Simulation summary

HSE06 predicts that Ti3RuO8 in Immm has a me* (lightest direction) of 0.62 m₀, an electron effective mass along the heaviest direction of 2.1 m₀, a m*_DOS (electrons) of 1.1 m₀, a NC (300 K) of 2.9e+19 cm^-3, an effective hole mass of 1.4 m₀ and an effective mass of holes mh along the lowest-mass direction of 0.85 m₀. HSE06 + SOC predicts that hexagonal GeSb2Te4 in R-3m has a me* (lightest direction) of 0.069 m₀, an electron effective mass along the heaviest direction of 1.0 m₀, a m*_DOS (electrons) of 0.14 m₀, a NC (300 K) of 1.3e+18 cm^-3, an effective hole mass of 0.086 m₀ and an effective mass of holes mh along the lowest-mass direction of 0.060 m₀. HSE06 predicts that NiRh2Se4 in C2/m has a me* (lightest direction) of 0.18 m₀, an electron effective mass along the heaviest direction of 1.2 m₀, a m*_DOS (electrons) of 0.46 m₀, a NC (300 K) of 7.8e+18 cm^-3, an effective hole mass of 0.76 m₀ and an effective mass of holes mh along the lowest-mass direction of 0.39 m₀. HSE06 predicts that Ba2Zn2F9 in Pnma has a me* (lightest direction) of 1.4 m₀, an electron effective mass along the heaviest direction of 5.5 m₀, a m*_DOS (electrons) of 1.3 m₀, a NC (300 K) of 3.7e+19 cm^-3, an effective hole mass of 4.9 m₀ and an effective mass of holes mh along the lowest-mass direction of 2.0 m₀. HSE06 + SOC gives tetragonal PdO in P42/mmc a me* (lightest direction) of 0.85 m₀, an electron effective mass along the heaviest direction of 1.9 m₀, a m*_DOS (electrons) of 1.5 m₀, a NC (300 K) of 4.6e+19 cm^-3, an effective hole mass of 0.86 m₀ and an effective mass of holes mh along the lowest-mass direction of 0.67 m₀. HSE06 + SOC gives Cu2ZnSnTe2Se2 in C2 a me* (lightest direction) of 0.11 m₀, an electron effective mass along the heaviest direction of 0.14 m₀, a m*_DOS (electrons) of 0.10 m₀, a NC (300 K) of 8.5e+17 cm^-3, an effective hole mass of 0.49 m₀ and an effective mass of holes mh along the lowest-mass direction of 0.33 m₀. HSE06 + SOC gives Bi3InSe6 in R3m a me* (lightest direction) of 0.15 m₀, an electron effective mass along the heaviest direction of 0.49 m₀, a m*_DOS (electrons) of 0.21 m₀, a NC (300 K) of 2.5e+18 cm^-3, an effective hole mass of 0.37 m₀ and an effective mass of holes mh along the lowest-mass direction of 0.36 m₀. HSE06 predicts that paramontroseite VO2 in Pnma has a me* (lightest direction) of 0.70 m₀, an electron effective mass along the heaviest direction of 1.8 m₀, a m*_DOS (electrons) of 0.65 m₀, a NC (300 K) of 1.3e+19 cm^-3, an effective hole mass of 0.90 m₀ and an effective mass of holes mh along the lowest-mass direction of 0.40 m₀. HSE06 + SOC gives luzonite Cu3AsS4 a me* (lightest direction) of 0.42 m₀, an electron effective mass along the heaviest direction of 0.65 m₀, a m*_DOS (electrons) of 0.73 m₀, a NC (300 K) of 1.6e+19 cm^-3, an effective hole mass of 0.69 m₀ and an effective mass of holes mh along the lowest-mass direction of 0.66 m₀. HSE06 + SOC predicts that AgIn3Sb2Te2 in P-4m2 has a me* (lightest direction) of 0.039 m₀, an electron effective mass along the heaviest direction of 0.042 m₀, a m*_DOS (electrons) of 0.033 m₀, a NC (300 K) of 1.5e+17 cm^-3, an effective hole mass of 0.41 m₀ and an effective mass of holes mh along the lowest-mass direction of 0.40 m₀. HSE06 + SOC gives BiSb3Te6 in R3m a me* (lightest direction) of 0.16 m₀, an electron effective mass along the heaviest direction of 2.1 m₀, a m*_DOS (electrons) of 0.41 m₀, a NC (300 K) of 6.6e+18 cm^-3, an effective hole mass of 0.16 m₀ and an effective mass of holes mh along the lowest-mass direction of 0.13 m₀. HSE06 gives Ba2GaGeN in P2_1/m a me* (lightest direction) of 0.34 m₀, an electron effective mass along the heaviest direction of 1.0 m₀, a m*_DOS (electrons) of 0.91 m₀, a NC (300 K) of 2.2e+19 cm^-3, an effective hole mass of 0.24 m₀ and an effective mass of holes mh along the lowest-mass direction of 0.089 m₀.